First-principles data

| Formula | Case | Theory | Remark | Result |
|---|---|---|---|---|
| Si-Si cleavage by HF2⁻(aq) in SiGe modeled as the SiH(GeH3)2-SiH3 cluster | associative pathway, 3 additional explicit waters, etchant concentration 1 mol/L | PBE0-D3(BJ)/SMD//B3LYP-D4 | this method missed its lab check | Gibbs energy of the reactant complex relative to the separated reactants (25 °C) 28.7 kJ/mol; Gibbs energy of the first transition state relative to the separated reactants (Si-F forms and 2 H transfers, 25 °C) 76.6 kJ/mol; Gibbs energy of the first intermediate relative to the separated reactants (adduct, 25 °C) 65.1 kJ/mol; Gibbs energy of the second intermediate relative to the separated reactants (with the bond broken and a new group on the center, 25 °C) 118.3 kJ/mol; Gibbs energy of the third transition state relative to the separated reactants (2 H transfers, 25 °C) 126.3 kJ/mol; Gibbs energy of the product complex relative to the separated reactants (25 °C) -16.1 kJ/mol |
| aqueous cleavage of the Hf-O bond of Hf(OH)3-OAl(OH)2(H2O) (a cluster model of doped or mixed HfO2) by HF2⁻ | 1 M etchant, 3 more waters treated explicitly, bond from the metal to the incoming group forms first | LC-ωPBE-D3(BJ)/SMD//B3LYP-D4 | this method missed its lab check; includes the metal's uptake of water; the metal may hold too few waters; forms with a further bridge, which can be much lower, were left out | Gibbs energy of the reactant complex relative to the separated reactants (25 °C) -63.4 kJ/mol; Gibbs energy of the first transition state relative to the separated reactants (Hf-F forms, 25 °C) -26.8 kJ/mol; Gibbs energy of the first intermediate relative to the separated reactants (with the bond whole and a new group other than water on the metal, 25 °C) -109.8 kJ/mol; Gibbs energy of the second transition state relative to the separated reactants (Hf-F forms, 25 °C) -51.5 kJ/mol; Gibbs energy of the second intermediate relative to the separated reactants (with the bond whole and a new group other than water on the metal, 25 °C) -133.0 kJ/mol; Gibbs energy of the third transition state relative to the separated reactants (Hf-O breaks, 25 °C) -76.3 kJ/mol |
| wet-chemical oxidation of the Ge-Ge bond in a Ge(GeH3)3-GeH3 cluster representing germanium by aqueous PAA (peracetic acid) | +3 explicit H2O, 1 M etchant, 1-step oxidation | PBE0-D3(BJ)/SMD//B3LYP-D4 | this method missed its lab check | Gibbs energy of the reactant complex relative to the separated reactants (25 °C) 23.8 kJ/mol; Gibbs energy of the transition state relative to the separated reactants (2 Ge-O bonds form, Ge-Ge breaks and O-O breaks, 25 °C) 130.0 kJ/mol; Gibbs energy of the product complex relative to the separated reactants (25 °C) -304.0 kJ/mol |
| aqueous In-O scission with OH⁻ as the etching species (In(OH)F(H2O)-OIn(OH)2(H2O) cluster for In2O3) | 3 additional explicit water molecules, 1 M etchant, hydrolysis | ωB97M-V/SMD//B3LYP-D4 | this method missed its lab check; includes the metal's uptake of water; the metal may hold too few waters; forms with a further bridge, which can be much lower, were left out | Gibbs energy of the reactant complex relative to the separated reactants (25 °C) -85.3 kJ/mol; Gibbs energy of the transition state relative to the separated reactants (In-O breaks, 25 °C) -50.0 kJ/mol; Gibbs energy of the product complex relative to the separated reactants (25 °C) -61.9 kJ/mol |
| aqueous cleavage of the Si-H bond of Si(OSiH3)3-H (a cluster model of silicon's native oxide) by acid hydrolysis with H3O⁺ | associative pathway, 3 additional explicit waters, etchant concentration 1 mol/L | ωB97M-V/SMD//B3LYP-D4 | this method missed its lab check; probably too high, as the hydronium must stay beside the bond | Gibbs energy of the reactant complex relative to the separated reactants (25 °C) 42.0 kJ/mol; Gibbs energy of the first transition state relative to the separated reactants (Si-O forms, 25 °C) 96.2 kJ/mol; Gibbs energy of the intermediate relative to the separated reactants (adduct, 25 °C) 93.7 kJ/mol; Gibbs energy of the second transition state relative to the separated reactants (Si-H breaks and 2 H transfers, 25 °C) 141.2 kJ/mol; Gibbs energy of the product complex relative to the separated reactants (25 °C) -36.7 kJ/mol |
| Sc–O bond cleavage in Sc(OH)2(H2O)-OSc(OH)2(H2O) (a cluster model of Sc2O3) by F⁻ in aqueous solution | 1 M etchant, 3 more waters treated explicitly, bond from the metal to the incoming group forms first | r2SCAN-D4/SMD//B3LYP-D4 | this method missed its lab check; includes the metal's uptake of water; the metal may hold too few waters; forms with a further bridge, which can be much lower, were left out | Gibbs energy of the reactant complex relative to the separated reactants (25 °C) -47.4 kJ/mol; Gibbs energy of the first transition state relative to the separated reactants (Sc-F forms, 25 °C) -12.6 kJ/mol; Gibbs energy of the intermediate relative to the separated reactants (with the bond whole and a new group other than water on the metal, 25 °C) -83.3 kJ/mol; Gibbs energy of the second transition state relative to the separated reactants (Sc-O breaks, 25 °C) -43.7 kJ/mol; Gibbs energy of the product complex relative to the separated reactants (25 °C) -46.7 kJ/mol |
| aqueous hydrolysis of the silicon–nitrogen bond by H2O in silicon nitride modeled as the Si(NH2)F2-N(SiH3)2 cluster | extra explicit H2O: 3, medium: pure water, mechanism: associative | r2SCAN-D4/SMD//B3LYP-D4 | this method missed its lab check | Gibbs energy of the reactant complex relative to the separated reactants (25 °C) 18.6 kJ/mol; Gibbs energy of the first transition state relative to the separated reactants (Si-O forms, 25 °C) 33.0 kJ/mol; Gibbs energy of the first intermediate relative to the separated reactants (adduct, 25 °C) 19.6 kJ/mol; Gibbs energy of the second transition state relative to the separated reactants (3 H transfers, 25 °C) 12.8 kJ/mol; Gibbs energy of the second intermediate relative to the separated reactants (adduct, 25 °C) -25.7 kJ/mol; Gibbs energy of the third transition state relative to the separated reactants (Si-O forms, 25 °C) -8.0 kJ/mol |
| the aqueous oxidation of the Si-Si bond of SiH-Si across the dimer of a nine-atom cage cut from Si(100) and capped with H (a cluster model of silicon) by peracetic acid | 3 further explicit waters, etchant at 1 mol/L, one-step oxidation | ωB97M-V/C-PCM//B3LYP-D4 | this method missed its lab check | Gibbs energy of the reactant complex relative to the separated reactants (25 °C) 37.4 kJ/mol; Gibbs energy of the transition state relative to the separated reactants (2 Si-O bonds form, Si-Si breaks, O-O breaks and 4 H transfers, 25 °C) 126.5 kJ/mol; Gibbs energy of the product complex relative to the separated reactants (25 °C) -447.1 kJ/mol |
| aqueous cleavage of the Si-N bond of Si(OH)3-NHSiH3 (a cluster model of silicon nitride) by HO2⁻ (keeping its O-O bond) | associative pathway, 3 additional explicit waters, etchant concentration 1 mol/L | DLPNO-CCSD(T)/CBS//B3LYP-D4 plus ωB97M-V/SMD solvation | this method missed its lab check | Gibbs energy of the reactant complex relative to the separated reactants (25 °C) -11.3 kJ/mol; Gibbs energy of the first transition state relative to the separated reactants (Si-O forms, 25 °C) 34.8 kJ/mol; Gibbs energy of the first intermediate relative to the separated reactants (adduct, 25 °C) 8.2 kJ/mol; Gibbs energy of the second transition state relative to the separated reactants (H transfer, 25 °C) 41.2 kJ/mol; Gibbs energy of the second intermediate relative to the separated reactants (adduct, 25 °C) 25.7 kJ/mol; Gibbs energy of the third transition state relative to the separated reactants (H transfer, 25 °C) 33.3 kJ/mol |
| acid-mediated hydrolysis of the silicon–fluorine bond by aqueous H3O⁺ on a halogen-etched silicon surface modeled as a SiH(SiH3)2–F cluster | associative pathway, 3 additional explicit waters, etchant concentration 1 mol/L | DLPNO-CCSD(T)/CBS//B3LYP-D4 plus ωB97M-V/SMD solvation | this method missed its lab check; probably too high, as the hydronium must stay beside the bond | Gibbs energy of the reactant complex relative to the separated reactants (25 °C) 35.5 kJ/mol; Gibbs energy of the intermediate relative to the separated reactants (adduct, 25 °C) 66.4 kJ/mol; Gibbs energy of the second transition state relative to the separated reactants (Si-F breaks and 2 H transfers, 25 °C) 99.6 kJ/mol; Gibbs energy of the product complex relative to the separated reactants (25 °C) 76.1 kJ/mol |
| the aqueous cleavage of the Si-N bond of Si(OH)3-NH2 (a cluster model of silicon nitride) by water | no further explicit waters, etchant at 1 mol/L, associative path | ωB97M-V/SMD//B3LYP-D4 | this method missed its lab check | Gibbs energy of the reactant complex relative to the separated reactants (25 °C) 7.2 kJ/mol; Gibbs energy of the first transition state relative to the separated reactants (Si-O forms and H transfer, 25 °C) 90.2 kJ/mol; Gibbs energy of the intermediate relative to the separated reactants (adduct, 25 °C) -11.9 kJ/mol; Gibbs energy of the second transition state relative to the separated reactants (Si-N breaks, 25 °C) -2.3 kJ/mol; Gibbs energy of the product complex relative to the separated reactants (25 °C) -39.4 kJ/mol |
| the aqueous cleavage of the Si-N bond of Si(NH2)2F-NH2 (a cluster model of silicon nitride) by H3PO4 | 3 further explicit waters, etchant at 1 mol/L, associative path | ωB97M-V/C-PCM//B3LYP-D4 | this method missed its lab check | Gibbs energy of the reactant complex relative to the separated reactants (25 °C) 11.6 kJ/mol; Gibbs energy of the first transition state relative to the separated reactants (Si-O forms, 25 °C) 12.5 kJ/mol; Gibbs energy of the first intermediate relative to the separated reactants (adduct, 25 °C) -33.9 kJ/mol; Gibbs energy of the second transition state relative to the separated reactants (H transfer, 25 °C) -27.0 kJ/mol; Gibbs energy of the second intermediate relative to the separated reactants (adduct, 25 °C) -61.6 kJ/mol; Gibbs energy of the third transition state relative to the separated reactants (Si-O forms, 25 °C) -26.3 kJ/mol |
| aqueous In-N scission with HF as the etching species (In(OH)2(H2O)-NH2 cluster for InN) | 1 M etchant, 3 more waters treated explicitly, bond from the metal to the incoming group forms first | ωB97M-V/C-PCM//B3LYP-D4 | this method missed its lab check; includes the metal's uptake of water; the metal may hold too few waters | Gibbs energy of the reactant complex relative to the separated reactants (25 °C) -37.1 kJ/mol; Gibbs energy of the first transition state relative to the separated reactants (In-F forms, 25 °C) -12.1 kJ/mol; Gibbs energy of the intermediate relative to the separated reactants (with the bond whole and a new group other than water on the metal, 25 °C) -58.1 kJ/mol; Gibbs energy of the second transition state relative to the separated reactants (In-N breaks, 25 °C) -7.6 kJ/mol; Gibbs energy of the product complex relative to the separated reactants (25 °C) -16.4 kJ/mol |
| the aqueous cleavage of the In-O bond of In(OH)2(H2O)-OGa(OH)2(H2O) (a cluster model of an oxide of In, Ga, Zn or Sn, such as IGZO or ITO) by HF | 3 further explicit waters, etchant at 1 mol/L, a path on which the metal first binds the new group | ωB97M-V/C-PCM//B3LYP-D4 | this method missed its lab check; includes the metal's uptake of water; the metal may hold too few waters; forms with a further bridge, which can be much lower, were left out | Gibbs energy of the reactant complex relative to the separated reactants (25 °C) -80.1 kJ/mol; Gibbs energy of the first transition state relative to the separated reactants (In-F forms and In-O breaks, 25 °C) -48.6 kJ/mol; Gibbs energy of the intermediate relative to the separated reactants (with the bond whole and a new group other than water on the metal, 25 °C) -95.8 kJ/mol; Gibbs energy of the second transition state relative to the separated reactants (In-O breaks, 25 °C) -42.6 kJ/mol; Gibbs energy of the product complex relative to the separated reactants (25 °C) -67.3 kJ/mol |
| the aqueous oxidation of the Si-Si bond of SiF-Si across the dimer of a nine-atom cage cut from Si(100) and capped with H (a cluster model of silicon) by peracetic acid | 3 further explicit waters, etchant at 1 mol/L, multistep oxidation | PBE0-D3(BJ)/SMD//B3LYP-D4 | this method missed its lab check | Gibbs energy of the reactant complex relative to the separated reactants (25 °C) 24.1 kJ/mol; Gibbs energy of the first transition state relative to the separated reactants (Si-O forms and H transfer, 25 °C) 66.6 kJ/mol; Gibbs energy of the intermediate relative to the separated reactants (adduct, 25 °C) 65.5 kJ/mol; Gibbs energy of the second transition state relative to the separated reactants (Si-O forms, Si-Si breaks, O-O breaks and 2 H transfers, 25 °C) 65.3 kJ/mol; Gibbs energy of the product complex relative to the separated reactants (25 °C) -466.5 kJ/mol |
| Si–F bond-breaking reaction of Si(SiH3)3–F, a cluster model for Si following halogen-based etching, with OH⁻(aq) | associative pathway, 6 additional explicit waters, etchant concentration 1 mol/L | ωB97M-V/C-PCM//B3LYP-D4 | this method missed its lab check | Gibbs energy of the reactant complex relative to the separated reactants (25 °C) 20.9 kJ/mol; Gibbs energy of the intermediate relative to the separated reactants (adduct, 25 °C) -14.2 kJ/mol; Gibbs energy of the second transition state relative to the separated reactants (Si-F breaks, 25 °C) -11.1 kJ/mol; Gibbs energy of the product complex relative to the separated reactants (25 °C) -28.6 kJ/mol |